| formula | symmetry | case | functional | defect formation energy at mid-gap under the most favorable growth conditions [eV] | formation energy of the interstitial with the Fermi level at midgap, referenced to the pure element [eV] |
|---|---|---|---|---|---|
| Sc4Hf3O12 | P-1 | interstitial Ni | the study of a defect (r2SCAN, against HSE06's band edges) | 1.69 | 1.69 |